Computed values

Task: estimate the r²SCAN result for an O atom (bonded to 3 Ga; 2.84 Å from the defect) at an O vacancy holding two H (charge +2; as one H on metal and a hydroxyl; the missing O was bonded to 2 Ga and 1 Zn; nearest metals Ga at 1.7 Å, Ga at 2.1 Å, Zn at 2.2 Å, Zn at 3.3 Å and Zn at 3.5 Å) in amorphous Ga-Zn oxide (Ga:Zn = 1:1) (remark: not checked against measurements; a learned potential made the glass; without the cell's charged background, about 0.2 eV higher per unit of positive charge; with the core hole its sign may differ).
Answer: initial-state O 1s binding-energy shift (relative to its element's mean in the defect-free film) 1.00 eV and initial-state O 1s binding-energy shift (relative to the same atom without the defect) 0.13 eV

Task: estimate the r2SCAN+rVV10//rev-vdW-DF2 result for the splitting of adsorbed Ta(CH3)2Cl2 into adsorbed Ta(CH3)2Cl and one chlorine adatom on the nitrogen-terminated (10-11) plane of epsilon-phase TaN (remark: the same calculation in rev-vdW-DF2 missed its lab check).
Answer: activation barrier from the adsorbed reactant 0.14 eV

Task: estimate the transition-state theory on optB88-vdW//r2SCAN+rVV10 result for the reaction Ru(chd)(CO)3 → C9H7O3Ru* + H* (by C-H scission; Ru(chd)(CO)3 = tricarbonyl(1,3-cyclohexadiene)ruthenium) on bare TiSi2 (C54) (001) (1.57 nm² supercell, gas pressure 10 Pa) (remark: r2SCAN+rVV10 missed its lab check on sticking probabilities; the product is barely a minimum; the slab has a lower form; with estimated vibrations).
Answer: log10 of the reverse rate constant in s⁻¹ (250 °C) 10.8

Q: What does PBE0-D3(BJ)//ωB97X-D3(BJ) give for gaseous OsS2 (name: osmium disulfide) (remark: not checked against measurements; not a one-electron transition, so may not be a spectrum's first strong band)?
A: The anion vertical detachment energy is 3.09 eV.

Q: What does r2SCAN+rVV10 give for the ligand transfer O* + BF3 → O-BF2* + F*, which hands F to a top Mo atom (originally bonded to 6 O) on adsorbate-free α-MoO3(010) (lateral cell area of 1.29 nm²) (remark: not checked against measurements; a structure isn't fully relaxed; no saddle was found; the slab may be too thin)?
A: The activation barrier (from the adsorbed state) is 0.79 eV and the overall barrier (largest rise from any state to a later one) is 0.79 eV.

Q: What does r2SCAN+rVV10 give for polar orthorhombic (Pca21) Hf0.5Zr0.5O2 with Ge on 6.25% of the cation sites (stress-free, one quasi-random Hf15Zr15Ge2O64 cell, uniform polarization reversal with the polar and spacer layers swapping roles) (remark: this method missed its lab check; another path to the same state is lower; real films switch at far lower fields)?
A: The intrinsic coercive field from the path's steepest slope (forward) is 10.5 MV/cm and the intrinsic coercive field from the path's steepest slope (backward) is 10.9 MV/cm.

Task: estimate the RPBE//rev-vdW-DF2 result for the reaction HfCpN* → HfN* + (Cp)* on Hf/N-terminated HfN(100) (remark: this method puts whole depositions too far uphill; the program warned about an electronic state).
Answer: reaction energy (each species adsorbed separately) 0.77 eV

Q: What does optB88-vdW//rev-vdW-DF2 give for the reaction W(Cp)* + O* → W* + cyclo[CH(O)CHCHCHCH]* on W(110) (remark: the same calculation in rev-vdW-DF2 missed its lab check; the saddle is only one stage's, and another may be higher; the barrier may be too low, as DFT didn't follow the whole path; DFT didn't follow the whole path)?
A: The activation barrier from the separately adsorbed reactants is 2.35 eV.

Q: What does LAK on r2SCAN geometries give for an O atom (bonded to 2 In and 1 Ga at 1.86 to 2.11 Å) in amorphous InGaZnO4 (a-InGaZnO4) (quenched sample no. 6, free of defects) (remark: such values missed their lab check; a learned potential made the glass)?
A: The quadrupole coupling C_Q of ¹⁷O is 5.46 MHz.

Q: What does rev-vdW-DF2//r2SCAN+rVV10 give for the reaction BuPO3H2 → O2P(OH)Bu* + H* (by O-H scission; BuPO3H2 = butylphosphonic acid) on clean copper (111) surface (lateral cell area: 1.48 nm²) (remark: r2SCAN+rVV10 missed its lab check on barriers)?
A: The activation barrier (from the adsorbed state) is 0.70 eV and the transition-state energy (relative to the separated reactants) is -0.33 eV.

Task: estimate the ωB97M-V//ωB97X-D3(BJ) result for the protonolysis reaction TaI5(g) + N2H4(g) → Ta(NH2NH)I4(g) + HI(g) (remark: this method missed its lab check on transition metals' reaction enthalpies).
Answer: reaction enthalpy at 298 K -49.4 kJ/mol, Gibbs energy of reaction at 100 °C and 1 bar -47.3 kJ/mol, Gibbs energy of reaction at 200 °C and 1 bar -47.1 kJ/mol, Gibbs energy of reaction at 300 °C and 1 bar -47.1 kJ/mol and Gibbs energy of reaction at 400 °C and 1 bar -47.3 kJ/mol

Task: estimate the DD-r2SCAN result for interstitial H next to interstitial N in monoclinic HfO2 (P21/c) (in its lowest form at each charge) (remark: not checked against measurements).
Answer: relaxation volume (charge 0) 2.2 Å³, slope of the formation energy with tensile biaxial strain in the (001) plane (charge 0) -85 meV/% and slope of the formation energy with tensile strain under uniaxial stress along [100] (charge 0) 29 meV/%

Task: estimate the transition-state theory on r2SCAN+rVV10 result for the reaction O-[C3H9Si]* + Ru(EtCp)2 → O-Ru(EtCp)* + [C3H9Si]EtCp (Ru(EtCp)2 = bis(ethylcyclopentadienyl)ruthenium) at a full inhibitor layer of (dimethylamino)trimethylsilane (bound by SiMe3(NMe2) + H* → SiC3H9* + C2H7N; 3.4 per nm²) on amorphous TiO2 with 4.1 OH per nm² (1.46 nm² cell, gas at 10 Pa) (remark: not checked against measurements; a higher saddle may lie on the way; one patch of a glass that a learned potential made; with estimated vibrations).
Answer: Arrhenius activation energy of the reaction from the adsorbed state (250 °C) 4.05 eV, log10 of the prefactor of the reaction from the adsorbed state in s⁻¹ (250 °C) 12.7, log10 of the rate constant of the reaction from the adsorbed state in s⁻¹ (250 °C) -26.3, log10 of the reverse rate constant in s⁻¹ (250 °C) 4.8 and log10 of the reaction probability per collision (250 °C) -38.5

Task: estimate the transition-state theory with Eckart tunneling on ωB97M-V//ωB97X-D3(BJ) result for the gas-phase protolysis RuCp2 + HCl → RuCpCl + CpH (remark: this method missed its lab check on rates).
Answer: log10 of the reaction probability per collision (100 °C, high-pressure limit) -25.4, log10 of the reaction probability per collision (200 °C, high-pressure limit) -20.7, log10 of the reaction probability per collision (300 °C, high-pressure limit) -17.6 and log10 of the reaction probability per collision (400 °C, high-pressure limit) -15.4

Task: estimate the PBEsol on r2SCAN geometries result for the recoil ejection of Cl from the surface of Si(100)-(2×1), with one Cl on each dimer atom (kick along the outward normal to the Cl atom, which has 1 Cl-Si bond to the surface and is outermost, 1.18 nm² cell at 0 K) (remark: the same calculation in r2SCAN missed its lab check on differences between elements' cohesive energies).
Answer: frozen-atom removal energy (to take neutral Cl far away with every atom frozen) 4.33 eV

Q: What does r2SCAN on HSE06 geometries give for a N monovacancy complexed with a H interstitial defect in aluminum nitride (AlN) (charge +1, spin 1/2, about C1 symmetry, nucleus: Al with 3 N at 1.85 to 1.89 Å, with the most spin) (remark: this charge is never the stable one; the isotropic part lacks core polarization)?
A: The isotropic ²⁷Al hyperfine coupling a is 258 MHz and the axial ²⁷Al hyperfine coupling b (A∥ = a + 2b) is 22.6 MHz.

Q: What does ωB97M-V//ωB97X-D3(BJ) give for the gas-phase dissociative ionization e⁻ + SnMe(SiH3) → SnMe + SiH3⁺ + 2 e⁻ (remark: not checked against measurements)?
A: The thermochemical threshold energy at 0 K is 10.17 eV.

Q: What does a collision-limit estimate on PBE0-D3(BJ) give for the gas-phase reaction Fe(CO)4(PEt3) → Fe(CO)4 + PEt3 (remark: not checked against measurements; a ground state's spin is unsure)?
A: The log10 of an upper bound on the high-pressure rate constant in s⁻¹ (200 °C) is -2.0, the log10 of an upper bound on the high-pressure rate constant in s⁻¹ (300 °C) is 2.1 and the log10 of an upper bound on the high-pressure rate constant in s⁻¹ (400 °C) is 4.9.

Q: What does ωB97M-V/SMD//B3LYP-D4 with 12 explicit outer waters give for the aqueous equilibrium [Ce(SO4)(H2O)7]⁺ + SO4²⁻ ⇌ [Ce(SO4)2(H2O)6]⁻ + H2O (ligand, in any protonation state: sulfate) (remark: this method missed its lab check; the method's mean absolute error on like measurements is 1.8 log units)?
A: The log10 of the binding constant at 25 °C is 4.3 and the standard Gibbs energy of reaction at 25 °C is -24.8 kJ/mol.

Task: estimate the r²SCAN result for C on the Si site complexed with a H interstitial defect in beta-silicon nitride (charge +1, C1 symmetry, local vibrational mode: the 3rd highest of 5, shared by the defect's C and H).
Answer: harmonic wavenumber 1207 cm-1, harmonic wavenumber (¹³C in place of ¹²C at the defect's C) 1201 cm-1 and harmonic wavenumber (¹⁵N in place of ¹⁴N at an N 1.00 Å from the defect's H) 1203 cm-1

Task: estimate the r2SCAN with spin–orbit coupling result for Nb2InC MAX phase (P63/mmc) (r2SCAN structure).
Answer: ballistic conductance per area (across the (0001) plane) 0.370 ×10¹⁵ S/m², ballistic conductance per area (across the (10-10) plane) 0.547 ×10¹⁵ S/m², ballistic conductance per area (across the (11-20) plane) 0.540 ×10¹⁵ S/m² and ballistic conductance per area (across the (10-11) plane) 0.544 ×10¹⁵ S/m²

Q: What does r2SCAN-D4/SMD//B3LYP-D4 with no outer waters give for the aqueous equilibrium [MoO4]²⁻ + C9H7NO ⇌ [MoO3(C9H6NO)(OH)]²⁻ (ligand, in any protonation state: 8-hydroxyquinolinate) (remark: not checked against measurements, and ωB97M-V/SMD's mean absolute error on binding constants is 8.1 log units)?
A: The log10 of the equilibrium constant at 25 °C is -4.7.

Q: What does scalar-relativistic MP2 give for an isolated Ar⁰–V⁰ atom pair (lowest-energy state found, zero impact parameter, as a function of c.m. collision energy) (remark: not checked against measurements)?
A: The distance of closest approach (at 1000 eV) is 0.4759 Å and the distance of closest approach (at 3000 eV) is 0.3141 Å.

Task: estimate the HSE06 result for P42/nmc tetragonal HfO2 containing 6.25% lutetium and 6.25% tantalum on the metal sites (unstressed, disorder represented by a single Hf28Lu2Ta2O64 quasirandom cell) (remark: not checked against measurements; the tetragonal cell is distorted, and is tetragonal only on average).
Answer: calculated band gap (counting any defect levels) 5.74 eV

Task: estimate the PBE0-D3(BJ)/SMD//B3LYP-D4 with no outer waters result for the aqueous conversion of [Cd(C3H2O4)(H2O)6] (distorted capped trigonal prismatic, singlet, ligand bound by 1 carboxyl O) to [Cd(C3H2O4)(H2O)3] (trigonal bipyramidal, singlet, ligand bound by 2 carboxyl O) (balanced by liquid water; ligand, in any protonation state: malonate) (remark: not checked against measurements).
Answer: standard Gibbs energy change at 25 °C -20.6 kJ/mol

Q: What does ωB97M-V//ωB97X-D3(BJ) give for the gas-phase DEA reaction IrOF3 + e⁻ → IrF3⁻ + O (remark: not checked against measurements; unsure, as CCSD(T) disagrees; a ground state's spin is unsure)?
A: The thermochemical threshold energy at 0 K is 0.75 eV.

Task: estimate the r²SCAN result for a Ga atom (neighbours O at 1.94, 1.94, 1.97 and 2.11 Å; H at 1.55 Å; nearest metal Ga at 2.88 Å; 1.55 Å from the defect) at interstitial H (charge -1; as H on metal; nearest metals Ga at 1.6 Å, Ga at 2.4 Å, Ga at 2.9 Å, Ga at 3.0 Å and Zn at 3.1 Å) in amorphous GaZnO_x (Ga/Zn = 5/1) (remark: not checked against measurements; a learned potential made the glass; usually not the lowest form at this charge; without the cell's charged background, about 0.2 eV higher per unit of positive charge; with the core hole its sign may differ).
Answer: initial-state Ga 1s binding-energy shift (relative to its element's mean in the defect-free film) -0.08 eV and initial-state Ga 1s binding-energy shift (relative to the same atom without the defect) -0.63 eV

Q: What does LDA on r2SCAN geometries give for the antiphase boundary on (110) in InP (F-43m) (after sliding sideways from the ideal structure, with 2×10²⁰ free holes per cm³) (remark: not checked against measurements)?
A: The fault energy is 354 mJ/m².

Task: estimate the RPBE on r2SCAN geometries result for amorphous Ta50N32O18 with one Ta atom replaced by Si (site-averaged) (remark: not checked against measurements; a learned potential made the glass; some hops don't start from their lowest state; sites were chosen for an easy hop of the host's atom).
Answer: barrier to hop into a neighbouring Ta vacancy 1.27 eV

Task: estimate the r²SCAN result for P on Ga's site in alpha-Ga2O3 (R-3c) (remark: this charge state isn't settled).
Answer: distance from the P atom to its nearest neighbour, O (charge +2) 1.68 Å, displacement of the P atom from the lattice site (charge +2) 0.15 Å, distance from the P atom to its nearest neighbour, O (charge +1) 1.61 Å, displacement of the P atom from the lattice site (charge +1) 0.22 Å, distance from the P atom to its nearest neighbour, O (charge 0) 1.70 Å and displacement of the P atom from the lattice site (charge 0) 0.27 Å

Q: What does PBEsol ΔSCF on r2SCAN+rVV10 geometries give for a C atom (in C11H24HfN3; bonded to H, 2 C and Hf; one of 5 alike) of reacted HfCp(NMe2)3 (turned into C11H24HfN3 (with H from the slab, on O)) on hydroxylated (-111) surface of monoclinic ZrO2 with 4.5 bridging OH groups per nm² (at a coverage of 0.75/nm²) (remark: not checked against measurements; other products may be lower)?
A: The core-level C 1s binding-energy shift (relative to C bonded to H, 2 C and Hf in gaseous HfCp(NMe2)3) is -0.24 eV.

Q: What does detailed balance with unit sticking on optB88-vdW//rev-vdW-DF2 give for SiH3F adsorbed on Si-terminated hexagonal MoSi2(10-11) (remark: the same calculation in rev-vdW-DF2 missed its lab check on binding energies)?
A: The log10 of the desorption rate constant in s⁻¹ (200 °C) is 11.9, the log10 of the desorption rate constant in s⁻¹ (300 °C) is 12.2 and the log10 of the desorption rate constant in s⁻¹ (400 °C) is 12.5.